Computed values

transition-state theory on rev-vdW-DF2//r²SCAN+rVV10 gives the reaction O-H* + Mo(cht)(CO)3 → O-Mo(CO)3(cht·H)* (Mo(cht)(CO)3 = tricarbonyl(cycloheptatriene)molybdenum) at a full inhibitor layer of bis(dimethylamino)dimethylsilane (bound by SiMe2(NMe2)2 + H* → SiC4H12N* + C2H7N; 2.1 per nm²) on amorphous SiO2 with 4.1 OH/nm² (10 Pa gas pressure, 1.45 nm² cell) (remark: not checked against measurements; one patch of a glass that a learned potential made; the product can fall back, so it assumes a further step that takes 1 s; the slab has a lower form; with estimated vibrations) a log10 of the net rate per site in s⁻¹, ignoring competing reactions (150 °C) of -21.5, a log10 of the net rate per site in s⁻¹, ignoring competing reactions (250 °C) of -20.1 and a log10 of the net rate per site in s⁻¹, ignoring competing reactions (350 °C) of -19.1.